Computed values

Within r²SCAN, La₂YTi (space group Pmmm) (fixed La₂YSc cell) (remark: doubtful) is found to have a Fermi-surface average of vF of 2.366 10⁵ m/s.

Within r²SCAN, CsHg₄P₂As (space group P4/mmm) is found to have an E_f of 0.04 eV/atom.